| formula | case | theory | remark | average energy of the resonant Sc d level in the conduction band (VBM = 0) [eV] | energy above the valence band edge of the bottom of the conduction-band Sc d level [eV] | top of the Sc-derived d level resonant in the conduction band, referenced to Ev [eV] | filling fraction of the Sc d band within the conduction band [%] | projection of the conduction-band Sc d level onto the Sc atom [%] |
|---|---|---|---|---|---|---|---|---|
| InP:Sc (F-43m, N_Sc = 6.1×10²⁰ cm⁻³, 3.12% of In sites) | neutral dopants in a periodic supercell, lattice constants fixed at the undoped r2SCAN+rVV10 values, without SOC | TASK on r2SCAN geometries | not checked against measurements | 2.68 | 2.45 | 3.07 | 0.0 | 54 |